Computed values

| Formula | Space group | Case | Method | Remark | Result |
|---|---|---|---|---|---|
| orthorhombic CuNiF4 | Cmmm | - | PBE | - | cell length a 6.614 Å; lattice parameter b 6.809 Å; c lattice constant 3.118 Å; density ρ 4.688 g/cm3; mean NN distance 2.009 Å |
| AuAlAsCl | R3m | - | PBE | - | electron effective mass 0.22 mₑ |
| cubic YSn3 | Fm-3m | at a pressure of 3 GPa | PBEsol | doubtful | average electron speed at the Fermi level 6.125 10⁵ m/s |
| orthorhombic SSeI4 | Cmmm | at a pressure of 1 GPa | rev-vdW-DF2 | - | cell volume per atom 36.3 Å³ per atom |
| Li3PS2Se2 | Fmm2 | - | r²SCAN | - | formation energy from the elements -0.97 eV per atom |
| orthorhombic ZrSi2O6 | C222 | ε_[100] = -2%, uniaxial | rigid-ion Morse (force field) | - | cell volume per atom 17.6 Å³ per atom |
| Ga2AlSb3 | P3m1 | - | PBE | - | formation energy from the elements -0.17 eV per atom |
| trigonal CaZnO2 | P3m1 | biaxially strained by -2% in the (0001) plane | PBE0@PBE | - | calculated band gap Eg 4.92 eV |